Calculations on the band of the skeletal bend at Mo bonded to five C and O (mixed with the skeletal bend at C bonded to Mo and O; one mode per cell) at the reacting site after the step Mo(CO)6 → Mo(CO)5* + CO on alpha-cristobalite SiO₂ (101) surface carrying 4.9 × 10¹⁴ single silanols/cm² (cell area 1.6 nm²) with rev-vdW-DF2 (remark: not checked against measurements; the product may have lower forms) yield an absolute IR intensity A per cell (E-field perpendicular to the surface) of 16 km/mol. Calculations on the band of the rock of SiH2 bonded to Cl and Sn (one mode per cell) at the reacting site after the step SiH2Cl2(g) → SiH2Cl* + Cl* (at the two atoms of one dimer (bare Si and bare Sn)) on otherwise H-passivated Si(001)-(2×1) surface (cell area 2.4 nm²) with rev-vdW-DF2 (remark: not checked against measurements; the product may have lower forms) yield an absolute IR intensity A per cell (E-field perpendicular to the surface) of 0.1 km/mol.